Calculated properties

Within r²SCAN+rVV10, triclinic Gd3CBr5 (P-1) is found to have a ΔE to next VB (same spin) of 1.26 eV.

Within DFT (r2SCAN), rhombohedral Sc2Mg2Ag3 (R-3m) is found to have an average Bader charge of Sc of 1.53 e, an average Bader charge of Mg of 1.37 e and an average Bader charge of Ag of -1.93 e.

monoclinic NbBr3Cl (C2/m) was studied in r²SCAN+rVV10 shifted to the HSE06 gap, where its long-wavelength refractive index equals 2.41, its optical permittivity ε_opt equals 5.81, its n at 589 nm equals 2.71, its long-wavelength Δn equals 0.513, its refractive-index anisotropy at 589 nm equals 0.775 and its direct absorption edge (α = 1 μm⁻¹) equals 2.38 eV.

In experiments on Nb3Te4 (P63/m), the band gap is 0 eV (Nb3Te4 type, a metal, no gap). hexagonal Nb3Te4 (P6_3/m) was studied in hybrid DFT (HSE06), where its calculated energy band gap equals 0.0 eV.

Within r²SCAN+SOC, orthorhombic BaSnS2 (Pnma) is found to have a VB spin splitting of 0.00 meV, a linear spin-splitting coefficient for holes of 0.00 eV Å, a SOC-induced conduction-band spin splitting of 0.00 meV and a conduction-band spin-splitting coefficient α of 0.00 eV Å.

C14H14S2 (P21/c) was studied in r²SCAN+rVV10 shifted to the HSE06 gap, where its direct absorption edge (α = 1 μm⁻¹) equals 4.23 eV, its calculated onset energy in excess of the band gap Eg equals 0.00 eV, its direct absorption edge (α = 10 μm⁻¹) equals 4.54 eV, its α at 589 nm (direct transitions only) equals 0.00 per μm and its maximum theoretical PV efficiency for a 0.5-micrometer-thick absorber (direct absorption only) equals 0.0 %.

hexagonal HfMn6Si6 (P6/mmm) was studied in DFT (r2SCAN), where its Hf 5d PDOS at EF (states/eV/Hf atom) equals 0.29, its Mn 3d PDOS at EF (states/eV/Mn atom) equals 0.30 and its Si 3p PDOS at EF (states/eV/Si atom) equals 0.077.

tetragonal Cs2AuH5 (I4mm) was studied in DFT (r2SCAN), where its hole effective mass mh* in the (001) plane equals 1.2 m0 and its c-axis hole effective mass equals 34 m0.

tetragonal VIr3Ga2 (P4/mmm) was studied in DFT (r2SCAN), where its V-projected spin moment magnitude from a calculation with spin-orbit coupling equals 0.83 μ_B.

trigonal SrTe2O6 (P312) was studied in DFT (r2SCAN), where its atomic volume equals 15 Å3/atom.

Within DFT (r2SCAN), orthorhombic MgRuSi2 (Cmcm) is found to have an ε2 at 0.5 eV excluding the intraband (Drude) term of 23, an ε2 at 0.75 eV excluding the intraband (Drude) term of 46, an ε2 at 1 eV excluding the intraband (Drude) term of 28, an ε2 at 1.25 eV excluding the intraband (Drude) term of 14, an ε2 at 1.5 eV excluding the intraband (Drude) term of 12 and an ε2 at 2 eV excluding the intraband (Drude) term of 14.

Within DFT (r2SCAN), tetragonal ScMgPt2 (P4/mmm) is found to have a calculated band gap with SOC of 0.00 eV.

hexagonal ordered Ba0.5Sr0.5GaGe (P6_3/mmc) was studied in DFT (r2SCAN), where its single-crystal elastic constant C11 equals 105 GPa, its single-crystal elastic constant C12 equals 23.1 GPa, its single-crystal elastic constant C13 equals 28.8 GPa, its single-crystal elastic constant C33 equals 67.0 GPa and its single-crystal elastic constant C44 equals 41.0 GPa.

delta-ZnAu2(CN)4 (C2/c) was studied in DFT (r2SCAN), where its hole mass along the a-axis equals 0.54 m0 and its hole effective mass along the b axis equals 3.8 m0.

Within r²SCAN+U, MgMnFeO4 (P4122) is found to have an average Bader charge of Mg of 1.75 e, an average Bader charge of Mn of 1.83 e, an average Bader charge of Fe of 1.91 e and an average Bader charge of O of -1.37 e.

Within r²SCAN+rVV10, Tl3CeSb2Se6 (C2/m) is found to have an electric field gradient Vzz at Sb of -2.07 ×10²¹ V/m², a ηQ(Sb) of 0.26, an absolute value of the nuclear quadrupole coupling constant of antimony of 27.2 MHz and a max. NQR freq. (Sb) of 8.05 MHz.

orthorhombic GaNpBr4 (Imma) was studied in r²SCAN+rVV10 shifted to the HSE06 gap, where its index of refraction along a at a wavelength of 589 nm equals 2.07, its refractive index along the b axis at 589 nm equals 1.93 and its index of refraction along c at a wavelength of 589 nm equals 1.99.

Within hybrid DFT (HSE06), monoclinic (H3O)Nd(SO4)2 (P2_1/c) (remark: 4f levels left out) is found to have a calculated energy band gap of 7.6 eV.

Within DFT (r2SCAN), monoclinic Li4GeRuO6 (C2) is found to have a m*_DOS (electrons) of 3.7 m0, an effective density of states in the conduction band at 300 K of 1.8e+20 cm^-3, an energy difference from the first conduction band to the next with the same spin of 0.21 eV, an energy distance to the bottom of the conduction band of opposite spin of 2.32 eV, a hole effective mass of 3.6 m0 and a hole DOS mass mdh of 3.6 m0.

Within DFT (r2SCAN), tetragonal CrMn2Ru (P4/mmm) is found to have an unscreened Drude plasma energy of 3.93 eV, a lowest principal unscreened plasma frequency of 3.74 eV, a solar absorptance of an opaque sample of 45 %, a luminous transmittance of a 10 nm thick film of 22 %, a spectral width of the hyperbolic regime of 0.00 eV and a mean ε2 over 800–2500 nm (interband only, no Drude term) of 32.

Within DFT (r2SCAN), rhombohedral La6CoIrPt2 (R3) is found to have a plasma frequency ωp of 1.88 eV, an rms electron group velocity at EF of 2.47 ×10⁵ m/s, a ρλ of 37.3 ×10⁻¹⁶ Ω m², a lowest plasma frequency ωp of 1.83 eV, a largest principal plasma frequency of 1.98 eV and a best-axis ρλ of 35.4 ×10⁻¹⁶ Ω m².

monoclinic LaUO2(CN2) (Cm) was studied in r²SCAN shifted to the HSE06 gap, where its refractive index along the b axis at 589 nm equals 1.34, its n (λ = 589 nm, E at 15° to a) equals 1.49 and its refractive index at 589 nm at 17° to the c axis equals 2.84.

cubic Cs2KZnF6 (Fm-3m) was studied in DFT (r2SCAN), where its density of states at the Fermi energy equals 0.82 per eV per atom.

Within DFT (r2SCAN), PdPtGa (Pnma) is found to have a color coordinate L* of 81, an a* of 0.00, a CIELAB b* of 7 and a metric chroma C*ab of 7.

Within hybrid DFT (HSE06), hexagonal Hg4OF6 (P6_3mc) is found to have a calculated minimum vertical gap between the valence and conduction bands of 1.79 eV, a calculated band gap with SOC of 1.65 eV and a calculated lowest direct energy gap with spin–orbit effects of 1.65 eV.

hexagonal WFeB4 (P-6m2) was studied in DFT (r2SCAN), where its ε2 at 0.5 eV excluding the intraband (Drude) term equals 57, its ε2 at 0.75 eV excluding the intraband (Drude) term equals 64, its ε2 at 1 eV excluding the intraband (Drude) term equals 52, its ε2 at 1.25 eV excluding the intraband (Drude) term equals 32, its ε2 at 1.5 eV excluding the intraband (Drude) term equals 24 and its ε2 at 2 eV excluding the intraband (Drude) term equals 21.

tetragonal Ta4Nb4Pd (I4/mmm) was studied in DFT (r2SCAN) (remark: metallic, and in good metals electrons carry most of the heat), where its Pugh ratio (K/G) equals 3.03, its longitudinal wave velocity equals 4.73 km/s, its shear-wave speed cs equals 2.27 km/s, its Debye sound velocity vD equals 2.55 km/s, its Debye temperature (ΘD) equals 292 K and its minimal lattice thermal conductivity (k_min) equals 0.76 W/mK.

hexagonal Ca3Mg2Pt3 (P6_3/mcm) was studied in DFT (r2SCAN), where its color coordinate L* equals 79, its a* equals 3, its CIELAB b* equals 7 and its metric chroma C*ab equals 8.

BaCaMgSbP (Cmc21) was studied in r²SCAN+rVV10, where its effective mass of electrons equals 0.37 m0.

Within DFT (r2SCAN), Pd3Pt (I4/mmm) is found to have an ε2 at 3 eV excluding the intraband (Drude) term of 11 and an ε2 at 5 eV excluding the intraband (Drude) term of 4.4.

Within DFT (r2SCAN), tetragonal Nb2RuPd (P4/mmm) is found to have an enthalpy of formation of -0.3 eV/atom.

orthorhombic Hf (Fmm2) was studied in DFT (r2SCAN), where its Re(ε) at 633 nm equals 0.44 and its imaginary permittivity ε″ at 633 nm equals 17.